formula & symmetry & theory & result \\
\hline
CsAuSe2 & P4/mbm & r²SCAN+rVV10 & volume 32 Å3/atom \\
NASICON-type Ti4Sn(PO4)6 & - & DFT-r2SCAN & VB1–VB2 splitting 0.37 eV \\
C15H17BrN2O4 & P21 & r²SCAN+rVV10 shifted to the HSE06 gap & n∞ 1.67; electronic contribution to the dielectric constant 2.81; n(589 nm) 1.70; zero-frequency electronic birefringence Δn(0) 0.161; refractive-index anisotropy at 589 nm 0.174; Abbe number 36 \\
ordered Hg0.2Cd0.8Se & No. 156 & r²SCAN+rVV10 shifted to the HSE06 gap & refractive index at 589 nm (E ⊥ c) 2.70; real part of the refractive index for E ∥ c at 589 nm 2.73 \\
C16H26N2O7 & No. 1 & r²SCAN+rVV10 shifted to the HSE06 gap & n∞ 1.62; electronic contribution to the dielectric constant 2.64; n(589 nm) 1.64; zero-frequency electronic birefringence Δn(0) 0.122; refractive-index anisotropy at 589 nm 0.134; Abbe number 46 \\
Ca2MnIrO6 & P21/m & r²SCAN+U & me* at 6° from [10−1] 1.1 m_e; electron effective mass along [010] 3.2 m_e; me* at 3° from [101] 5.9 m_e \\
PdPtIn2 & Fm-3m & DFT-r2SCAN & spectral reflectance R(λ) at 450 nm 43 %; spectral reflectance R(λ) at 550 nm 43 %; spectral reflectance R(λ) at 633 nm 42 %; spectral reflectance R(λ) at 650 nm 50 % \\
In6Br5Cl & No. 71 & r²SCAN+rVV10 shifted to the HSE06 gap & calculated offset of the absorption onset above the band gap 0.02 eV; photon energy hν at the 10 per micron onset of direct absorption 2.90 eV; 589 nm absorption coefficient due to k-conserving transitions 5.7 per μm; photovoltaic efficiency limit of a 0.5 μm film from direct optical transitions 31.9 % \\
NbNiZn2 & I4/mmm & r²SCAN + SOC & orbital moment per Ni atom (M ∥ c) 0.041 Bohr magnetons; Ni orbital moment for magnetization along the a axis 0.028 Bohr magnetons \\
BaCaPd4Sn2 & No. 187 & DFT-r2SCAN & N_5d(EF) of Ba in states/(eV·Ba atom) 0.46; N_3d(EF) of Ca in states/(eV·Ca atom) 0.26; N_4d(EF) of Pd in states/(eV·Pd atom) 0.29; N_5s(EF) of Sn in states/(eV·Sn atom) 0.041; N_5p(EF) of Sn in states/(eV·Sn atom) 0.86 \\
Sc5Mg4Ti & P4/mmm & DFT-r2SCAN & NN Sc–Ti separation 3.02 angstrom; NN Sc–Mg separation 3.19 angstrom \\
Sr2ZnAl & No. 38 & DFT-r2SCAN & absorption cross section per unit volume of a small sphere in water from 400 to 700 nm 27 μm²/μm³; absorption cross section per unit volume of a small sphere in water from 700 to 1350 nm 9.0 μm²/μm³ \\
Sc4Sb2N & No. 139 & DFT-r2SCAN & absorption cross section per unit volume of a small sphere in water from 400 to 700 nm 15 μm²/μm³; absorption cross section per unit volume of a small sphere in water from 700 to 1350 nm 12 μm²/μm³ \\
MgSc2S3 & No. 62 & DFT-r2SCAN & absorption cross section per unit volume of a small sphere in water from 400 to 700 nm 30 μm²/μm³; absorption cross section per unit volume of a small sphere in water from 700 to 1350 nm 18 μm²/μm³ \\
Sr4RuO6 & No. 167 & DFT-r2SCAN & electron density-of-states effective mass 13 m_e; effective DOS Nc (T = 300 K) 1.2e+21 cm^-3; energy offset of the next same-spin conduction band 0.00 eV; hole mass 2.6 m_e; hole density-of-states effective mass 2.4 m_e; hole effective density of states (Nv) at 300 K 9.5e+19 cm^-3 \\
Hf2WPd & No. 123 & DFT-r2SCAN & interband ε2 at 3 eV 14; interband ε2 at 5 eV 13 \\
ZrPd2Zn2 & No. 12 & DFT-r2SCAN & spectral position of the reflectivity minimum 390 nm; reflectance at the dip minimum 43 % \\
Tl3PmDy2S6 & No. 12 & r²SCAN+rVV10 & average Bader volume of Tl 29.6 Å3; average Bader volume of Pm 18.3 Å3; average Bader volume of Dy 15.7 Å3; average Bader volume of S 29.2 Å3 \\
Ba2Pd12P7 & P-3 & DFT-r2SCAN & NN Pd–P separation 2.35 angstrom; NN Ba–P separation 3.22 angstrom \\
Y3Mg3Ir2Cu & No. 189 & DFT-r2SCAN & bulk resistivity times mean free path along the axis where the product is largest 30.1 ×10⁻¹⁶ Ω m² \\
La2In8Al & No. 123 & DFT-r2SCAN & per-atom electron population of the occupied In(5p) states 1.8; band center ε_5p − EF of occupied In states -2.86 eV; per-atom electron population of the occupied Al(3p) states 2.1; band center ε_3p − EF of occupied Al states -4.21 eV \\
CsSmSiS4 & P212121 & r²SCAN+rVV10 & C11 48.2 GPa; C12 15.5 GPa; C13 12.1 GPa; C22 67.0 GPa; C23 11.7 GPa; C33 49.5 GPa \\
KMgCrBr6 & No. 163 & r²SCAN+U+rVV10 & mh (∥ ab) 7.3 m_e; hole effective mass along the c axis 19 m_e \\
Li3AuS2 & Ibam & DFT-r2SCAN & per-atom electron population of the occupied Au(5d) states 9.6; DOS-weighted average of E − E_VBM over occupied Au 5d states -3.37 eV; per-atom electron population of the occupied S(3p) states 5.2; DOS-weighted average of E − E_VBM over occupied S 3p states -2.39 eV \\